First-principles data

When a surface Zr atom (bonded to 6 O, and to S of the adsorbate; 1.3 Å below the adsorbate-free surface's top heavy atom) beside reacted H2S (split into SH (on Zr) and H (on O)) on clean monoclinic ZrO2(-111) slab (adsorbed at an areal density of 0.75/nm²) is calculated with r2SCAN ΔSCF on r2SCAN+rVV10 geometries (remark: its lab check passed, but had no case like this; other products may be lower; less sure for a transition metal in a compound), the ΔBE(Zr 3d5/2) vs. the substrate peak is -0.18 eV, the initial-state Zr 3d5/2 chemical shift referenced to the substrate signal is -0.13 eV and the final-state contribution to the Zr 3d5/2 core-level shift relative to the substrate peak is -0.05 eV.